r2SCAN+rVV10 predicts that Pm-3m NdHg(100) on Pbca ZnAs(010) (remark: this method failed a lab check: work of separation) has a work of separation W_sep of 2.25 J m-2.
r2SCAN+rVV10 gives P4/mmm CoPt(101) on P6/mmm NbB2(0001) a work of separation W_sep of 5.08 J m-2, a smallest cross-interface atomic separation of 2.43 Å and an interfacial contact potential of 0.45 eV.